Calculated properties

ordered CdS0.2Se0.8 in I-4m2 by WC → formation energy -0.58 eV per atom
NbSn3S8 in P-6m2 by PBE+D3(BJ) → formation energy -0.45 eV per atom
C2CdSc4Sn in P-6m2 by SevenNet-l3i5 (machine-learned potential) → formation energy -0.58 eV per atom
CdClPPb in P3m1 by LDA → formation energy -0.20 eV per atom
GaIn2N4Sc in Pm by rVV10 (remark: doubtful: it includes the strain energy of another functional's geometry) → formation energy -0.51 eV per atom
CdMg2O4Zn in P4mm by LDA (remark: doubtful: it includes the strain energy of another functional's geometry) → formation energy -1.65 eV per atom
ordered Sn0.25Ge0.625Si0.125 in R3m by r2SCAN → formation energy 0.08 eV per atom
O8Si3Zr in Fmm2 by rSCAN (remark: doubtful: it includes the strain energy of another functional's geometry) → formation energy -3.04 eV per atom
AuCl2Li in P4/mmm by PET-OMat-S (machine-learned potential) → formation energy -0.71 eV per atom
GeMgO2 in C2/m by PBE → formation energy -1.70 eV per atom
AlCu2Pt in C2/m by PBE → formation energy -0.41 eV per atom
Ge2IrNi3Si2 in Pm by MACE-MPA-0 (machine-learned potential) → formation energy -0.43 eV per atom
RuTl3 in P4_2/mnm by PBEsol → formation energy 0.16 eV per atom
alpha-germanium selenide in Pnma by MACE-MPA-0 (machine-learned potential) (remark: doubtful: it includes the strain energy of another functional's geometry) → formation energy -0.23 eV per atom; vs experiment: formation enthalpy = -50.3 kJ/mol (298.15 K, fluorine combustion calorimetry)
CuF2I2Sc in P4mm by LDA (remark: doubtful: it includes the strain energy of another functional's geometry) → formation energy -2.18 eV per atom
GePd6Si2 in P3 by revTPSS (remark: doubtful: it includes the strain energy of another functional's geometry) → formation energy -0.71 eV per atom
O6RuSr2Ti in I4/m by r2SCAN+rVV10 (remark: doubtful: it includes the strain energy of another functional's geometry) → formation energy -2.86 eV per atom
AsCu2PPb in P4mm by PET-OMAD-S (machine-learned potential) → formation energy 0.08 eV per atom
MoS2Se2V in P3m1 by r2SCAN (remark: doubtful: it includes the strain energy of another functional's geometry) → formation energy -0.87 eV per atom
AlO6Y3 in Cm by PBEsol → formation energy -3.31 eV per atom
ordered Hf0.25Zr0.75S2 in I-42m by r2SCAN (remark: doubtful: it includes the strain energy of another functional's geometry) → formation energy -1.59 eV per atom
Na2NbO6Ta in R3 by TPSS (remark: doubtful: it includes the strain energy of another functional's geometry) → formation energy -2.59 eV per atom
ordered Ta0.5Nb0.5Re in C2/m by PBE (remark: doubtful: it includes the strain energy of another functional's geometry) → formation energy -0.16 eV per atom
Pd2TiZn in Fm-3m by MS2 (remark: doubtful: it includes the strain energy of another functional's geometry) → formation energy -0.60 eV per atom
ordered Hf0.25Zr0.75O2 in R-3m by MACE-MPA-0 (machine-learned potential) → formation energy -3.50 eV per atom
PtNiGeSi in Pmn21 by LDA → formation energy -0.53 eV per atom
O6TiWZn in Cm by RPBE → formation energy -2.27 eV per atom
ordered Hf0.5Zr0.5Si in P4/mmm by r2SCAN → formation energy -0.68 eV per atom
Ba3SeTe2 in P-6m2 by PBEsol → formation energy -1.78 eV per atom
Co6Ge6Mg in P6/mmm by r2SCAN → formation energy -0.10 eV per atom
PbSc2B2O7 in R32 by r2SCAN → formation energy -2.81 eV per atom
ordered Sn0.5Si0.5S2 in I-4 by PBE+D3(BJ) (remark: doubtful: it includes the strain energy of another functional's geometry) → formation energy -0.60 eV per atom